Computed values

## Rb4CoO2F3 in P4/nmm, double counting: following, kelvin: 600
PBEsol+DMFT at 600 K results
magnetic-ion PDOS normalized to the total DOS at the poorer DMFT gap edge (0 when the gap is absent or determined by a wide band): 89 %

## ZnGeI4 in #6
r²SCAN+D4 results
exfoliation energy: 9.5 meV Å⁻²

## YSr2SbO6 in #14
an optimally tuned hybrid with spin-orbit coupling results
theoretical band gap: 6.69 eV

## VTl3O4 in #186
r2SCAN results
magnetic moment: 0.00 Bohr magnetons per atom

## CsOH·2H2O in #107
r²SCAN+rVV10, harmonic results
lowest Γ-point optical phonon frequency (r2SCAN, negative if imaginary): 110 cm^-1
highest Γ-point phonon frequency without LO-TO splitting (r2SCAN): 3760 cm^-1
r2SCAN minimum phonon frequency ω_min over cell-doubling modes (< 0 if imaginary): 42 cm^-1
phonon ω_min (r2SCAN, negative if imaginary, else 0): 0 cm^-1
maximum phonon frequency (r2SCAN): 3761 cm^-1
average phonon frequency (r2SCAN): 1049 cm^-1

## Fr2IBr5 in #166
r²SCAN+rVV10 results
enthalpy of formation: -1.09 eV per atom

## Hf3Bi2Lu2S12 in #12
HSE06 results
theoretical band gap: 1.91 eV

## Be2Fe5Si3 in #166
r2SCAN results
ρ_calc: 6.51 g/cc
energy above the convex hull of competing phases: 50 meV per atom
atomization energy per atom: 4.69 eV per atom
electronic density of states at the Fermi level N(EF): 0.48 per eV per atom

## Ir3Ba4Ge5 in #146
PBE results
average volume per atom: 26.8 Å3/atom

## Rh4MgNd in #216
r2SCAN results
ρ_calc: 9.31 g/cc
energy above the convex hull of competing phases: 30 meV per atom
electronic density of states at the Fermi level N(EF): 0.81 per eV per atom

## BeSO4 in C2221
PBE results
magnetic moment: 0.00 Bohr magnetons per atom

## K2NiF4-type CoSr2O4
r²SCAN+U results
ρ_calc: 5.38 g/cc
energy above the convex hull of competing phases: 5 meV per atom
electronic density of states at the Fermi level N(EF): 0.09 per eV per atom

## DyLi5S4 in #160
r2SCAN results
remark: 4f moments left out
magnetic moment: 0.00 Bohr magnetons per atom

## SnTe2S6 in #147
the RPA on formation and cohesion (on PBEsol's orbitals) results
RPA cohesive energy: 2.75 eV per atom

## Ba2LuNbO6 in Fm-3m
GW (G0W0 from r²SCAN) results
theoretical band gap: 4.87 eV

## Tl11Cd2Rb5 in #38
r2SCAN results
magnetic moment: 0.00 Bohr magnetons per atom